Calculated properties

HSE06 on r²SCAN geometries gives a Ga atom (neighbours O at 1.83, 1.84 and 1.89 Å; H at 1.59 Å; nearest metal Zn at 3.09 Å; 1.59 Å from the defect) at an O vacancy holding one H (charge -1; as H on metal; the missing O was bonded to 2 In, 1 Ga and 1 Zn; nearest metals Zn at 1.8 Å, Ga at 1.9 Å, In at 2.0 Å, In at 2.6 Å and In at 3.8 Å) in amorphous InGaZnO4 of low density (5.24 g/cm³) (remark: such values missed their lab check; a learned potential made the glass; it may ionize in a larger cell; metals trap two of the electrons, and in HSE06 such forms are almost never as stable as charge +1) a ⁷¹Ga C_Q of -16.4 MHz and a η (EFG) of 0.89.